First-principles data

## triclinic C4H8N3O4As (space group P1)
rVV10 results
volume: 9.8 Å³ per atom

## BaCrO4 (space group Pnma)
LAK results
remark: doubtful: it includes the strain energy of another functional's geometry
energy of formation: -2.56 eV per atom
measured: formation enthalpy -1446 kJ/mol, or -2.4978 eV/atom (298 K)

## tetragonal Ti2Rh2Co2ZnAl (space group P-4m2)
r2SCAN+rVV10 results
density of states within about 0.2 eV of the Fermi level: 0.570 states/eV per atom

## monoclinic K2LaSbTe3S (space group Pm)
r2SCAN+D3(BJ)+SOC results
volume: 34.8 Å³ per atom

## monoclinic Fe10Si (space group C2/m), ferromagnetic order
PBEsol results
volume: 10.8 Å³ per atom

## SrHfSb (space group I4/mmm)
r2SCAN results
density of states within about 0.2 eV of the Fermi level: 0.748 states/eV per atom

## rhombohedral LuAlB2O6 (space group R-3), ε_biax = +0.8% in the (0001) plane
PBEsol results
onset of strong absorption (10 per μm): 6.160 eV
reflectance at 589 nm: 9.736 %
refractive index at 589 nm: 1.907
extinction coefficient at 589 nm: 0.000
refractive index at 193 nm: 2.561
extinction coefficient at 193 nm: 0.213

## triclinic C22H12O4 (space group P-1)
rVV10 results
remark: doubtful: the cell isn't fully relaxed
volume: 9.7 Å³ per atom

## Sb2PTe3 (space group Cm), +1% uniaxial strain along [001]
SevenNet-0+D3(BJ) (machine-learned potential) results
remark: doubtful: the cells may differ in a second way, such as a distortion that only some of them made, so their differences needn't come from the stated change
uniaxial stress, positive in tension: -0.161 GPa

## RhSn2 (space group Cmce), -1% uniaxial strain along [100]
HSE12 results
calculated band gap: 0.00 eV
measured: unstrained RhSn2 (C16, I4/mcm): band gap 0 eV (a metal, no gap)

## orthorhombic WRu6 (space group Immm)
PBEsol results
density of states within about 0.2 eV of the Fermi level: 0.974 states/eV per atom

## tetragonal Au5NiBi (space group P4/mmm)
LDA results
remark: without LO-TO splitting
top optical phonon: 186 cm⁻¹

## orthorhombic La2FePdGe4 (space group Amm2), alternating spin-up and spin-down (100) planes
SOGGA results
net moment: 0.00 μB per atom

## monoclinic Zr2NbWN4 (space group C2/m)
r2SCAN results
mean distance from the Nb site to its 6 nearest neighbours: 2.202 Å

## CrRuCo4Al2 (space group R-3m)
SevenNet-0 (machine-learned potential) results
bulk modulus: 217 GPa

## chalcopyrite CuBSe2 (space group I-42d), +1% biaxial strain in the (100) plane
PBEsol results
onset of strong absorption (10 per μm): 2.388 eV
reflectance at 589 nm: 35.62 %
refractive index at 589 nm: 3.959
extinction coefficient at 589 nm: 0.092
refractive index at 193 nm: 2.536
extinction coefficient at 193 nm: 2.123